Formula; Space group; System; Functional; E_vac − E_CBM [eV]
Ba3GeO; #140; (001) face, terminated by a half-occupied layer of Ba2O, with BaGe beneath, from the bulk band edges; HSE06 hybrid DFT; 1.70